DFT results

CoPd₂Ni₅ [#71], (001) facet, t_film = 15.0 Å by PBEsol+DMFT -> largest local d moment surviving at long times in the paramagnet 1.350 μ_B, maximum instantaneous local moment of a d shell 1.788 μ_B, m*/m_band 2.863
ScCu2O4 [I41/a], neutral O vacancy, 28-atom cell by PBEsol+DMFT -> largest local d moment surviving at long times in the paramagnet 0.599 μ_B, maximum instantaneous local moment of a d shell 0.903 μ_B
TaRh₂ [#63], (001) facet, t_film = 5.8 Å by PBEsol+DMFT -> largest local d moment surviving at long times in the paramagnet 0.085 μ_B, maximum instantaneous local moment of a d shell 1.261 μ_B, m*/m_band 1.113
Zr₂Ti₂N₃ [#12] by PBEsol+DMFT -> largest local d moment surviving at long times in the paramagnet 0.080 μ_B, maximum instantaneous local moment of a d shell 1.481 μ_B, m*/m_band 1.094
SrCuCrAs₂ [#119] by PBEsol+DMFT -> largest local d moment surviving at long times in the paramagnet 3.129 μ_B, maximum instantaneous local moment of a d shell 3.492 μ_B
WCo [#194], (101̄0) facet, t_film = 4.1 Å by PBEsol+DMFT -> largest local d moment surviving at long times in the paramagnet 0.340 μ_B, maximum instantaneous local moment of a d shell 1.498 μ_B, m*/m_band 1.353
hexagonal InGaO3 [P63/mmc], Cr substituting for In, 1 in 6 by PBEsol+DMFT -> largest local d moment surviving at long times in the paramagnet 2.964 μ_B, maximum instantaneous local moment of a d shell 3.094 μ_B
Ba₂FeTaO₆ [#225], tin on the iron site, 1 out of 4 by PBEsol+DMFT (remark: not the ground state) -> largest local d moment surviving at long times in the paramagnet 4.731 μ_B, maximum instantaneous local moment of a d shell 4.756 μ_B
ZrFeNi₃Pd [#160] by PBEsol+DMFT -> largest local d moment surviving at long times in the paramagnet 2.678 μ_B, maximum instantaneous local moment of a d shell 2.813 μ_B
tetragonal Fe2B [I4/mcm], O substituting for B, 25% O by PBEsol+DMFT -> largest local d moment surviving at long times in the paramagnet 1.571 μ_B, maximum instantaneous local moment of a d shell 2.267 μ_B
Ru2FeAl [P4/mmm] by PBEsol+DMFT -> largest local d moment surviving at long times in the paramagnet 2.419 μ_B, maximum instantaneous local moment of a d shell 2.697 μ_B
MnRh₃Pt [#11], (010) facet, t_film = 5.7 Å by PBEsol+DMFT (remark: not the ground state) -> largest local d moment surviving at long times in the paramagnet 3.957 μ_B, maximum instantaneous local moment of a d shell 4.062 μ_B